Crystal	Symmetry	Case	Method	Remark	Energy of formation [eV/atom]	experiment
MgZnSe2	P3m1	P3m1 order with 38% unlike pairs	MACE-MPA-0+D3(BJ) (machine-learned potential)	-	-0.96	-
TaSbO5	Pm	-	r2SCAN meta-GGA	doubtful: it includes the strain energy of another functional's geometry	-2.26	-
orthorhombic ordered Ge0.875Si0.125	Pmn2_1	-	DFT (PBEsol)	-	0.02	-
tetragonal AuSbZr2O6	P4/mmm	-	DFT (PBE)	-	-1.95	-
monoclinic yttrium scandium aluminum nitride YSc2AlN4	P2/m	-	DFT (PBE)	doubtful: it includes the strain energy of another functional's geometry	-1.72	-
hexagonal WVS2Se2	P-6m2	-	revPBE	doubtful: it includes the strain energy of another functional's geometry	-0.64	-
cubic intermetallic PtBi	Pm-3m	-	DFT (PBE)	doubtful: it includes the strain energy of another functional's geometry	-0.03	-
bismuth telluride Bi2Te3	-	freestanding sheet	r2SCAN meta-GGA	doubtful: it includes the strain energy of another functional's geometry	-0.26	-
hexagonal ordered Si0.5Ge0.5	P6_3/mmc	-	DFT (PBE)	-	0.35	-
monoclinic LiSbSe2	Cm	-	DFT (PBE)	doubtful: it includes the strain energy of another functional's geometry	-0.58	-
cubic antiperovskite La3AlN	-	-	MACE-MPA-0 (machine-learned potential)	-	-0.79	-
orthorhombic tantalum oxide Ta2O5	Cmmm	-	DFT (PBE)	-	-2.92	Ta2O5 (β): formation enthalpy -3.029 eV/atom (powder, 298.15 K, combustion bomb calorimetry)
SnSiC2	P-4m2	-	DFT (PBE)	-	0.35	-
CdSnO2	P4/nmm	-	rev-vdW-DF2	-	-1.14	-
tetragonal intermetallic TiCu2Al	P4mm	-	DFT (PBEsol)	-	-0.20	-
cubic Au4PF	P-43m	-	PET-MAD-S 1.6 (machine-learned potential)	-	-0.09	-
orthorhombic cadmium chloride CdCl2	Pnnm	-	rSCAN	doubtful: it includes the strain energy of another functional's geometry	-1.32	CdCl2 (R-3m): formation enthalpy -391.5 kJ/mol, or -1.353 eV/atom (298 K)
rhombohedral ordered Cd0.2Hg0.8S	R3m	-	rVV10	doubtful: it includes the strain energy of another functional's geometry	-0.26	-
tetragonal strontium hafnium lead oxide Sr2HfPbO6	P4/mmm	-	DFT (PBEsol)	-	-2.58	-
Li4VCO6	C2	-	DFT (PBEsol)	-	-2.04	-
tetragonal sodium copper manganese fluoride Na4CuMnF8	P4/mmm	-	PBE+U	-	-2.66	-
SnSiO4	C2221	-	DFT-LDA	-	-2.22	-
Ti3AlC2	P63/mmc	-	MACE-MPA-0 (machine-learned potential)	-	-0.82	-
hexagonal ordered ScIn0.5Ga0.5S3	P-6m2	-	TPSS	-	-1.14	-
orthorhombic intermetallic Ti3Cu2Ag	Pmmn	-	DFT-LDA	-	-0.11	-
BiNbO4	Pnna	-	MACE-MPA-0 (machine-learned potential)	-	-2.24	-
tetragonal platinum gallium arsenide Pt6GaAs	P4/mmm	-	DFT (PBE)	-	-0.21	-
CsAu4Se3	P4/mmm	-	DFT-LDA	-	-0.09	-
trigonal ordered Si0.5Ge0.25Sn0.25	P3m1	-	DFT (PBE)	-	0.12	-
cubic ordered Sr0.5Ca0.5Hf0.5Zr0.5O3	F-43m	-	WC	doubtful: it includes the strain energy of another functional's geometry	-3.52	-
cubic GaP	-	-	RPBE	-	-0.41	formation enthalpy -24.4 kcal/mol, or -0.529 eV/atom (sphalerite, 298 K, dissociation pressure)
orthorhombic intermetallic CuGaAl	Fmmm	-	DFT (PBEsol)	-	-0.12	-